First-principles data

Calculations on an O atom (bonded to 4 In; 3.84 Å from the defect) at an O vacancy with one H 4.4 Å away (charge -1; as H on metal; the missing O was bonded to 2 In and 2 Zn; the metals nearest to the vacant site are In at 1.8 Å, In at 2.0 Å, Zn at 2.2 Å, Zn at 3.2 Å and In at 3.5 Å) in a-InZnO (In:Zn = 2:1) with HSE06 on r2SCAN geometries (remark: such values missed their lab check; a learned potential made the glass; the structure isn't a minimum in HSE06; it may ionize in a larger cell; metals trap two of the electrons, and in HSE06 such forms are almost never as stable as charge +1) yield a quadrupole coupling C_Q of ¹⁷O of -2.98 MHz.
With HSE06 on r2SCAN geometries, we obtain for an O atom (bonded to 1 Ga and 2 Zn; 3.93 Å from the defect) at an O vacancy (charge +2; the missing O was bonded to 4 Zn; nearest metals Zn at 2.3 Å, Zn at 2.5 Å, Zn at 2.7 Å, Zn at 2.7 Å and Ga at 3.3 Å) in a-GaZnO (Ga:Zn = 1:1) (remark: such values missed their lab check; a learned potential made the glass) a quadrupole coupling C_Q of ¹⁷O of 5.30 MHz.
Calculations on an O atom (bonded to 3 Ga; 3.29 Å from the defect) at interstitial H (charge -1; as H on metal; nearest metals Ga at 1.6 Å, Ga at 1.9 Å, Ga at 2.9 Å, Ga at 3.0 Å and Ga at 3.4 Å) in amorphous Ga$_{2}$O$_{3}$ with LAK on r2SCAN geometries (remark: such values missed their lab check; a learned potential made the glass; usually not the lowest form at this charge; includes a lasting rearrangement of the glass) yield a quadrupole coupling C_Q of ¹⁷O of 5.22 MHz.
With r²SCAN, we obtain for an O atom (bonded to 3 In at 2.10 to 2.14 Å) in amorphous 10:1:1 indium-gallium-zinc oxide (defect-free, quenched sample 7) (remark: such values missed their lab check; a learned potential made the glass) a quadrupole coupling C_Q of ¹⁷O of 2.77 MHz and a field-gradient asymmetry η of 0.39.
With HSE06 on r2SCAN geometries, we obtain for an O atom (bonded to 3 In at 2.07 to 2.09 Å) in a-InGaO (In:Ga = 1:5) (defect-free, quenched sample 3) (remark: such values missed their lab check; a learned potential made the glass) a quadrupole coupling C_Q of ¹⁷O of 4.55 MHz.
Calculations on an O atom (bonded to 1 In and 3 Zn at 1.94 to 2.12 Å) in a-InZnO (In:Zn = 1:5) (defect-free, quenched sample 6) with HSE06 on r2SCAN geometries (remark: such values missed their lab check; a learned potential made the glass) yield a quadrupole coupling C_Q of ¹⁷O of 2.23 MHz.
With r²SCAN, we obtain for an O atom (bonded to 2 In and 1 Ga; 3.24 Å from the defect) at an O vacancy (charge 0; the missing O was bonded to 1 In and 2 Ga; nearest metals Ga at 1.6 Å, In at 1.7 Å, Ga at 2.2 Å, Zn at 2.9 Å and In at 3.1 Å) in amorphous In-Ga-Zn oxide (In:Ga:Zn = 2:3:1) (remark: such values missed their lab check; a learned potential made the glass) a quadrupole coupling C_Q of ¹⁷O of 5.04 MHz and a field-gradient asymmetry η of 0.47.
With LAK on r2SCAN geometries, we obtain for an O atom (bonded to 2 In and 1 Ga; 3.93 Å from the defect) at an O vacancy (charge 0; the missing O was bonded to 2 In and 1 Ga; nearest metals In at 1.3 Å, In at 1.9 Å, Ga at 2.6 Å, Zn at 3.1 Å and In at 3.9 Å) in amorphous 4:1:1 indium-gallium-zinc oxide (remark: such values missed their lab check; a learned potential made the glass; the sign means little, as η is near 1) a quadrupole coupling C_Q of ¹⁷O of 2.94 MHz.
Calculations on an O atom (bonded to 2 In and 2 Zn; 3.17 Å from the defect) at an O vacancy holding two H (charge 0; as two H on metals; the missing O was bonded to 3 In and 1 Zn; nearest metals In at 2.0 Å, In at 2.1 Å, Zn at 2.5 Å, In at 2.6 Å and Zn at 3.2 Å) in amorphous 2:1:3 indium-gallium-zinc oxide with HSE06 on r2SCAN geometries (remark: such values missed their lab check; a learned potential made the glass) yield a quadrupole coupling C_Q of ¹⁷O of -3.52 MHz.
Calculations on an O atom (bonded to 2 In and 2 Ga; to 1 In and 2 Ga without the defect; 3.91 Å from the defect) at an O vacancy holding one H (charge -1; as H on metal; the missing O was bonded to 1 In and 2 Ga; nearest metals Ga at 2.0 Å, Ga at 2.2 Å, In at 2.3 Å, In at 2.8 Å and In at 3.5 Å) in a-InGaO (In:Ga = 1:1) with LAK on r2SCAN geometries (remark: such values missed their lab check; a learned potential made the glass; metals trap two of the electrons, and in HSE06 such forms are almost never as stable as charge +1; includes a lasting rearrangement of the glass) yield a quadrupole coupling C_Q of ¹⁷O of 2.98 MHz.
Calculations on an O atom (bonded to 4 In at 2.15 to 2.29 Å) in a-InZnO (In:Zn = 5:1) (defect-free, quenched sample 4) with HSE06 on r2SCAN geometries (remark: such values missed their lab check; a learned potential made the glass) yield a quadrupole coupling C_Q of ¹⁷O of 0.97 MHz.
With HSE06 on r2SCAN geometries, we obtain for an O atom (bonded to 2 Ga and 2 Zn at 1.94 to 2.04 Å) in a-GaZnO (Ga:Zn = 2:1) (defect-free, quenched sample 8) (remark: such values missed their lab check; a learned potential made the glass) a quadrupole coupling C_Q of ¹⁷O of -2.25 MHz.
Calculations on an O atom (bonded to 3 In; to 2 In and 1 Ga without the defect; 2.27 Å from the defect) at an O vacancy (charge 0; the missing O was bonded to 2 In and 2 Ga; nearest metals Ga at 1.7 Å, Ga at 1.8 Å, In at 2.0 Å, In at 2.4 Å and In at 3.5 Å) in amorphous 3:2:1 indium-gallium-zinc oxide with LAK on r2SCAN geometries (remark: such values missed their lab check; a learned potential made the glass; includes a lasting rearrangement of the glass) yield a quadrupole coupling C_Q of ¹⁷O of 5.13 MHz.
With LAK on r2SCAN geometries, we obtain for an O atom (bonded to 2 In and 2 Ga; 3.16 Å from the defect) at interstitial H (charge -1; as a hydroxyl; nearest metals Ga at 2.4 Å, Ga at 2.5 Å, Ga at 2.5 Å, In at 2.9 Å and Ga at 3.2 Å) in amorphous In-Ga oxide (In:Ga = 1:2) (remark: such values missed their lab check; a learned potential made the glass; metals trap two of the electrons, and in HSE06 such forms are almost never as stable as charge +1) a quadrupole coupling C_Q of ¹⁷O of 2.25 MHz.
With r²SCAN, we obtain for an O atom (bonded to 3 In and 1 Ga at 1.98 to 2.53 Å) in a-InGaO (In:Ga = 2:1) (defect-free, quenched sample 3) (remark: such values missed their lab check; a learned potential made the glass) a quadrupole coupling C_Q of ¹⁷O of 3.88 MHz and a field-gradient asymmetry η of 0.27.
With HSE06 on r2SCAN geometries, we obtain for an O atom (bonded to 1 In and 3 Zn; 3.69 Å from the defect) at interstitial H (charge +1; as a hydroxyl; nearest metals Zn at 2.4 Å, Zn at 2.4 Å, Zn at 2.5 Å, Zn at 2.5 Å and In at 3.0 Å) in a-InZnO (In:Zn = 1:3) (remark: such values missed their lab check; a learned potential made the glass; includes a lasting rearrangement of the glass) a quadrupole coupling C_Q of ¹⁷O of 1.16 MHz.
With r²SCAN, we obtain for an O atom (bonded to 4 In at 2.10 to 2.23 Å) in a-InGaO (In:Ga = 3:1) (defect-free, quenched sample 8) (remark: such values missed their lab check; a learned potential made the glass) a quadrupole coupling C_Q of ¹⁷O of -2.63 MHz and a field-gradient asymmetry η of 0.86.
With LAK on r2SCAN geometries, we obtain for an O atom (bonded to 1 In and 3 Zn; 3.14 Å from the defect) (the lower in coupling of 2 such) at an O vacancy (charge 0; the missing O was bonded to 1 In, 1 Ga and 2 Zn; nearest metals Ga at 1.4 Å, Zn at 1.6 Å, Zn at 1.7 Å, In at 2.7 Å and Zn at 3.3 Å) in amorphous 5:1:6 indium-gallium-zinc oxide (remark: such values missed their lab check; a learned potential made the glass) a quadrupole coupling C_Q of ¹⁷O of -2.53 MHz.
With r²SCAN, we obtain for an O atom (bonded to 4 In; 2.41 Å from the defect) at an O vacancy with one H 3.4 Å away (charge -1; as H on metal; the missing O was bonded to 2 In, 1 Ga and 1 Zn; the metals nearest to the vacant site are In at 1.9 Å, In at 1.9 Å, In at 2.5 Å, Zn at 2.5 Å and Ga at 3.3 Å) in amorphous 3:1:1 indium-gallium-zinc oxide (remark: such values missed their lab check; a learned potential made the glass; metals trap two of the electrons, and in HSE06 such forms are almost never as stable as charge +1) a quadrupole coupling C_Q of ¹⁷O of 1.60 MHz and a field-gradient asymmetry η of 0.69.
Calculations on an O atom (bonded to 3 Ga; 2.72 Å from the defect) at an O vacancy holding one H (charge +1; as H on metal; the missing O was bonded to 3 Ga; nearest metals Ga at 1.7 Å, Ga at 2.7 Å, Ga at 2.8 Å, Ga at 3.1 Å and Ga at 3.4 Å) in a-GaZnO (Ga:Zn = 5:1) with LAK on r2SCAN geometries (remark: such values missed their lab check; a learned potential made the glass) yield a quadrupole coupling C_Q of ¹⁷O of 4.76 MHz.
With r²SCAN, we obtain for an O atom (bonded to 1 In and 3 Zn; 3.57 Å from the defect) at interstitial H (charge +1; as a hydroxyl; nearest metals In at 2.4 Å, In at 2.4 Å, Ga at 2.4 Å, Zn at 2.6 Å and Zn at 3.2 Å) in amorphous 3:1:2 indium-gallium-zinc oxide (remark: such values missed their lab check; a learned potential made the glass) a quadrupole coupling C_Q of ¹⁷O of -2.72 MHz and a field-gradient asymmetry η of 0.66.
Calculations on an O atom (of a hydroxyl; neighbours Zn at 2.04 Å (which has 4 O), Zn at 2.07 Å (4 O), In at 2.36 Å (5 O); H at 0.966 Å; 0.97 Å from the defect) at an O vacancy holding two H (charge +2; as one H on metal and a hydroxyl; the missing O was bonded to 1 In, 1 Ga and 2 Zn; nearest metals Zn at 2.0 Å, Zn at 2.0 Å, In at 2.2 Å, Ga at 2.4 Å and Zn at 3.4 Å) in amorphous 1:1:2 indium-gallium-zinc oxide with LAK on r2SCAN geometries (remark: such values missed their lab check; a learned potential made the glass) yield a quadrupole coupling C_Q of ¹⁷O of -7.05 MHz and a field-gradient asymmetry η of 0.25.